First-principles data

We ran r2SCAN on the (100) surface of TiCoSn in Pnma (12.4 Å film) and found that its workfunction is 4.14 eV. When FrAsH in C2/m is calculated with PBEsol, the B_0 is 11 GPa. We ran WC on the (110) surface of Pt2Cu3 in P42/m (8.2 Å film) and found that its calculated energy gap is 0.00 eV. We ran HSE06 on a substitutional Si impurity at the Ga site (site 1 of 3) in Ga₅Al₂Sb₇ in P1 (1 out of 10) (remark: doubtful) and found that its substitution energy E_sub is 1.75 eV. When SrTeO4 in Pbcn is calculated with PBEsol, the calculated minimum vertical band gap is 2.480 eV. When a (100)-oriented surface of CdC₄N₂H₄Cl₂ in C2/m (5.8 Å thick layer) is calculated with MS-B86bl, the EA is 3.79 eV. We ran AM05 on Ba₂Cu₂PAs in Amm2 and found that its calculated energy gap is 0.00 eV. We ran HSE06 on a (10-10)-oriented surface of BaGdO₃ in R-3c (3.6 Å thick layer) (remark: doubtful: the cells may differ in a second way, such as a distortion that only some of them made, so their differences needn't come from the stated change) and found that its ionisation energy is 4.78 eV.